According to GGA-PBEsol, Cd5OTe4 (space group I-4m2) has a bulk modulus of 49 GPa.